With DFT (LDA), we obtain for a two-dimensional crystal of Ta₂WMoO₁₁ (R3m) (2 layers) (remark: doubtful) an electron affinity of 6.52 eV. With PBEsol+D3(BJ), we obtain for BaSe₂S (100) (P4̄2₁m) (7.1 Å film) an electron affinity of 3.87 eV. With mBEEF, we obtain for a two-dimensional crystal of Pb₂SBr₂ (Cmcm) (1 layer) an electron affinity of 3.41 eV. With SOGGA, we obtain for Sr₂ScO₃F (100) (P4/nmm) (8.0 Å film) an electron affinity of 1.28 eV. Calculations on FeBi₂SnO₆ (010) (P2₁/c) (9.0 Å film) with DFT (PBEsol) yield an electron affinity of 4.07 eV. Experimentally, CdTe (F-43m) has an electron affinity of 4.4 eV (approximate value). With DFT (PBEsol), we obtain for CdTe (010) (Pnma) (9.5 Å film) an electron affinity of 3.81 eV. With DFT (r2SCAN), we obtain for HfGeN₂O (010) (Cc) (9.3 Å film) (remark: doubtful: the cells may differ in a second way, such as a distortion that only some of them made, so their differences needn't come from the stated change) an electron affinity of 2.50 eV. With hybrid DFT (HSE06), we obtain for NaFeF₃ (100) (Pnma) (5.7 Å film) an electron affinity of 2.04 eV. With DFT (r2SCAN), we obtain for Ga₅PAs₄ (100) (Imm2) (7.9 Å film) an electron affinity of 3.93 eV. Calculations on the (001) surface of ZrTiO4 (P21) (15.3 Å film) with hybrid DFT (HSE06) yield an electron affinity of 1.27 eV. Calculations on the (100) surface of Cs2AgAuCl6 (I4/mmm) (10.8 Å film) with DFT (LDA) yield an electron affinity of 5.28 eV. Calculations on InGa₂Sb₃ (110) (Cmc2₁) (13.0 Å film) with DFT (PBEsol) yield an electron affinity of 3.88 eV. With DFT (PBEsol), we obtain for KAgSe (100) (P4/nmm) (17.8 Å film) an electron affinity of 3.12 eV. With mTASK, we obtain for a sheet of Bi2O2BrI (P4mm) (2 layers) (remark: doubtful) an electron affinity of 4.26 eV. With DFT (PBEsol), we obtain for the (100) surface of CsAlTe2 (I4/mcm) (13.4 Å film) an electron affinity of 3.09 eV. With hybrid DFT (HSE06), we obtain for Cd₄ZnS₅ (112̄0) (R3m) (6.1 Å film) an electron affinity of 3.68 eV. Calculations on Cs₂SrSn₂S₄ (110) (C2/m) (7.9 Å film) with hybrid DFT (HSE06) yield an electron affinity of 2.11 eV. Calculations on the (11-20) surface of Ba2PdSe (R-3m) (9.1 Å film) with mBEEF yield an electron affinity of 2.32 eV. Calculations on Mg₃ZnO₄ (100) (Imm2) (7.0 Å film) with DFT (PBEsol) yield an electron affinity of 2.85 eV. Calculations on a two-dimensional crystal of CdI2-type VBr₂ (2 layers) with r²SCAN+D3(BJ) (remark: not the ground state) yield an electron affinity of 3.01 eV. With DFT (PBEsol), we obtain for Li₃OsO₄ (010) (C2/m) (5.8 Å film) (remark: not the ground state; doubtful: the cell isn't fully relaxed) an electron affinity of 4.33 eV. With HLE16, we obtain for the (100) surface of GaAl2P2Sb (I-4m2) (4.0 Å film) an electron affinity of 4.33 eV. With DFT (PBEsol), we obtain for the (010) surface of K2HOBr (P21/m) (4.2 Å film) an electron affinity of 1.62 eV. With HSE12s, we obtain for a sheet of SnSe5 (C2/m) (2 layers) an electron affinity of 5.13 eV. With DFT (r2SCAN), we obtain for the (110) surface of Li2SiO3 (Cmc21) (14.0 Å film) an electron affinity of 1.06 eV. With DFT (r2SCAN), we obtain for Sn₃SeTe₂ (112̄0) (P3̄m1) (8.7 Å film) an electron affinity of 3.85 eV. Calculations on the (100) surface of NbVO5 (P4/nmm) (6.8 Å film) with PBEsol+U yield an electron affinity of 4.91 eV. Calculations on Mg₃V₂O₈ (0001) (R3̄m) (4.6 Å film) with hybrid DFT (HSE06) yield an electron affinity of 2.86 eV. With DFT (r2SCAN), we obtain for LuBiO₄ (010) (P2/c) (10.8 Å film) (remark: doubtful: the cells may differ in a second way, such as a distortion that only some of them made, so their differences needn't come from the stated change) an electron affinity of 6.01 eV. With r²SCAN+rVV10, we obtain for a two-dimensional crystal of SrPb₂O₂Cl₂ (C2/m) (2 layers) an electron affinity of 3.19 eV. With HISS, we obtain for LiSbO₃ (112̄0) (R3̄c) (7.8 Å film) an electron affinity of 5.62 eV. Experiment gives Ta2O5 (phase not stated) an electron affinity of 3.3 eV. With HSEsol, we obtain for B-Ta₂O₅ (001) (8.1 Å film) an electron affinity of 5.08 eV.